Simulation summary

Ti on an Al site at the Σ5 (310)[001] symmetric tilt grain boundary of θ-phase CuAl₂, X_Al substitutional at the GB, distance to GB plane 1.6 Å, one X atom per 0.91 nm² by r²SCAN (remark: not checked against measurements) -> E_seg vs. substitutional solute in bulk CuAl₂ (E_seg < 0: segregation favored) 0.07 eV